Computed values

formula	symmetry	system	method	remark	minimum optical phonon frequency ω_min at the Γ point (imaginary modes negative) [cm⁻¹]
La2PbHfO6	R-3	-	SevenNet-0 (machine-learned potential)	-	74.36
1T-nickel ditelluride	P-3m1	+2% biaxial (0001) strain at constant perpendicular cell length	DFT (LDA)	-	79.39
MgGeN2 (magnesium germanium nitride)	R3m	+2% biaxial (0001) strain at constant perpendicular cell length	DFT (PBE)	-	159.2
NbAg3	Pm-3m	-	DFT (PBE)	-	63.32
ordered InSe0.25S0.75	Pm	-	PET-OMAD-S+D3(BJ) (machine-learned potential)	-	33.88
Co6PtNi	P-6m2	-	EAM (force field)	-	102.2
Ge3Si5	Amm2	-0.8% uniaxial strain along [010]	DFT (r2SCAN)	-	81.55
ordered Cs0.5Rb0.5H	R-3m	-	PBE+D3	-	41.28
ordered Ta0.5Nb0.5N	P4/mmm	-	DFT (PBE)	-	-253.4
Ga2S2Se	Imm2	+2.4% (100) biaxial strain	DFT (PBE)	-	43.72
YGa2BN4	Pm	-	PET-OMAD-S (machine-learned potential)	-	-439.9
MnZr2MoB8	Pmmm	-	PET-OMat-S (machine-learned potential)	-	138.8
ordered Mg0.5Hg0.5O	P3m1	-	DFT (PBEsol)	doubtful	39.18
Cd3Se2Te	I4/mmm	-	PET-OMat-S (machine-learned potential)	-	22.68
ordered Sn0.2Si0.8C	P3m1	-0.8% (0001) biaxial strain	DFT (PBEsol)	-	101.5
Au4NF	P-43m	2.5 GPa	PW91	-	27.15